Simulation summary

| crystal | symmetry | system | functional | remark | result | measured |
|---|---|---|---|---|---|---|
| zinc-blende ZnS | - | Sc incorporated on the Zn sublattice, net magnetization 0 μB (q = +1), 1 μB (q = 0) | r2SCAN | this method missed its lab check | (+1/0) charge transition level above the VBM 2.63 eV; (+1/0) charge transition level below the CBM 0.08 eV | ZnS (phase not stated): defect level below the conduction band 0.35 eV (for Sc, donor, on Zn site) |
| beta-Si3N4 | - | pair made of Ge incorporated on the Si sublattice and C incorporated on the N sublattice, most stable geometry for each charge state | DD-r²SCAN | not checked against measurements | (+1/0) charge transition level above the VBM 1.51 eV; ∂(ε(+1/0) − E_VBM)/∂P 18 meV/GPa; d[EC − ε(+1/0)]/dP -4 meV/GPa | - |
| normal spinel Al2MgO4 | - | Nb incorporated on the Al sublattice | G₀W₀@r²SCAN + r²SCAN relaxation energies | less sure for a partly filled d or f shell; the host's gap may be too narrow; not converged with the cell's size; not checked against measurements | (+2/+1) charge transition level above the VBM 4.00 eV | - |
| c-BP | - | Pd incorporated on the B sublattice | r²SCAN with HSE06 band edges | less sure for a partly filled d or f shell | (+1/0) charge transition level above the VBM 0.85 eV; (+1/0) charge transition level below the CBM 1.11 eV; (0/-1) charge transition level above the VBM 1.55 eV; (0/-1) charge transition level below the CBM 0.41 eV | - |
| luzonite Ga3AlAs4 | P-43m | Mn on Ga's site, an ordered alloy | HSE06 | not converged with the cell's size; less sure for a partly filled d or f shell; this method missed its lab check | (0/-1) charge transition level above the VBM 0.00 eV; (0/-1) charge transition level below the CBM 1.67 eV | - |
| Pb2ZrTiO6 | R3m | Co on Zr's site | HSE06 | less sure for a partly filled d or f shell; the host's gap is unsure; this method missed its lab check | (-1/-2) charge transition level above the VBM 1.29 eV; (-1/-2) charge transition level below the CBM 2.63 eV | - |
| 2H-MoSe2 | - | Ag incorporated on the Mo sublattice | r²SCAN+rVV10 with HSE06 band edges | less sure for a partly filled d or f shell; a charge may not be stable | (-1/-2) charge transition level above the VBM 1.10 eV; (-1/-2) charge transition level below the CBM 0.29 eV | - |
| indium aluminum phosphide InAlP2 | P-4m2 | Ag incorporated on the Al sublattice | r²SCAN with HSE06 band edges | not converged with the cell's size; may be too deep; less sure for a partly filled d or f shell; a charge may not be stable | (+1/0) charge transition level above the VBM 0.08 eV; (+1/0) charge transition level below the CBM 2.19 eV | - |
| zinc-blende GaAs | - | Mo incorporated on the Ga sublattice, most stable geometry for each charge state | r2SCAN | the spin is unsure; one charge would lose its carrier to a band | (0/-1) charge transition level above the VBM 1.01 eV; ∂(ε(0/-1) − E_VBM)/∂P -4 meV/GPa; d[EC − ε(0/-1)]/dP 115 meV/GPa | GaAs (F-43m): defect level below the conduction band 0.806 eV (for Mo, acceptor, substitutional, Ga site uncertain, luminescence) |
| magnesium oxide MgO | Fm-3m | Na incorporated on the Mg sublattice, net magnetization 1 μB (q = 0), 0 μB (q = -1) | HSE06 | - | (0/-1) charge transition level above the VBM 0.28 eV; (0/-1) charge transition level below the CBM 6.26 eV | - |
| 4H-SiC | - | pair made of Mg incorporated on the Si sublattice and C on the Si site, hk configuration on Si sites, total magnetic moment 3 μ_B for q = +1 and 2 μ_B for q = 0 | DD-r²SCAN | the spin is unsure | (+1/0) charge transition level above the VBM 0.45 eV; (+1/0) charge transition level below the CBM 3.05 eV | - |
| α-Al2O3 | R-3c | C on O's site next to interstitial H, net spin 0 μB at charge +1 and 1 μB at charge 0 | HISS | this method missed its lab check | (+1/0) charge transition level above the VBM 3.11 eV; (+1/0) charge transition level below the CBM 6.33 eV | - |
| zinc-blende AlP | F-43m | Bi on P's site | HSE06 | spin-orbit coupling matters here, and is left out | (+1/0) charge transition level above the VBM 0.22 eV; (+1/0) charge transition level below the CBM 2.06 eV | - |
| Aurivillius-phase Ta2Bi2SrO9 | Cmc21 | Li interstitial defect | DD-RSH-CAM + a hydrogenic model with r²SCAN's band mass | a lower state may be missing; this method missed its lab check | (+1/0) charge transition level above the VBM 4.43 eV; (+1/0) charge transition level below the CBM 0.00 eV | - |
| corundum-type Ga2O3 | - | Pt interstitial defect | r²SCAN with HSE06 band edges | a lower state may be missing; spin-orbit coupling matters here, and is left out; less sure for a partly filled d or f shell; an unsure finite-size correction; a charge may not be stable; the host's gap may be too narrow; the guest may have taken a host atom's site | (+4/+3) charge transition level above the VBM 2.62 eV; (+4/+3) charge transition level below the CBM 2.01 eV | - |
| ferroelectric LiTaO3 | R3c | Pd on Ta's site | HSE06 | less sure for a partly filled d or f shell; an unsure finite-size correction; a charge may not be stable; the host's gap is unsure | (-4/-5) charge transition level above the VBM 4.88 eV; (-4/-5) charge transition level below the CBM 0.55 eV | - |
| wurtzite CdSe | - | Re incorporated on the Cd sublattice | r²SCAN+rVV10 with HSE06 band edges | spin-orbit coupling matters here, and is left out; less sure for a partly filled d or f shell; a charge may not be stable | (+3/+2) charge transition level above the VBM 0.28 eV; (+3/+2) charge transition level below the CBM 1.31 eV | - |
| monoclinic ZrO2 | P21/c | Nb on Zr's site next to a vacancy of Zr, in its lowest form at each charge | DD-r²SCAN | its two charges lie on unlike sites or axes; not checked against measurements | (-3/-4) charge transition level above the VBM 5.05 eV; ∂(ε(-3/-4) − E_VBM)/∂P 34 meV/GPa; d[EC − ε(-3/-4)]/dP -32 meV/GPa | - |
| alpha-quartz GeO2 | - | S incorporated on the O sublattice, total magnetization (μB): 0 for q = +2, 1 for q = +1, metastable minimum for q = +2 | DD-r²SCAN | the same atoms are lower as another defect | (+2/+1) charge transition level above the VBM 2.01 eV; (+2/+1) charge transition level below the CBM 5.82 eV | - |
| anatase TiO2 | I41/amd | Bi incorporated on the Ti sublattice, net magnetization 0 μB (q = +1), 1 μB (q = 0) | HSE06 | one charge is never the lowest (negative U) | (+1/0) charge transition level above the VBM 2.93 eV; (+1/0) charge transition level below the CBM 0.75 eV | - |
| wurtzite GaN | - | pair made of the Ga vacancy and Ca incorporated on the Ga sublattice, net magnetization 2 μB (q = +2), 1 μB (q = +1) | DD-r²SCAN | the same atoms are lower as another defect | (+2/+1) charge transition level above the VBM 0.71 eV; (+2/+1) charge transition level below the CBM 2.98 eV | - |
| Zn4SeS3 | P-43m | Ti incorporated on the Zn sublattice, chemically ordered alloy | HSE06 | less sure for a partly filled d or f shell; the host's gap may be too narrow; this method missed its lab check | (+2/+1) charge transition level above the VBM 0.53 eV; (+2/+1) charge transition level below the CBM 2.50 eV; (+1/0) charge transition level above the VBM 1.73 eV; (+1/0) charge transition level below the CBM 1.31 eV | - |
| free-standing 1T-SnSe2 monolayer with Pb at the Sn site | - | - | HSE06 | such values missed their lab check | (0/-1) charge transition level above the VBM 1.31 eV; (0/-1) charge transition level below the CBM 0.22 eV; (0/-1) charge transition level relative to the vacuum level -5.27 eV; (-1/-2) charge transition level above the VBM 1.82 eV; (-1/-2) charge transition level below the CBM -0.30 eV; (-1/-2) charge transition level relative to the vacuum level -4.76 eV | - |
| rhombohedral TiBaO3 | - | Na incorporated on the Ti sublattice | DD-RSH-CAM | - | (-1/-3) charge transition level above the VBM 1.76 eV; (-1/-3) charge transition level below the CBM 3.43 eV | - |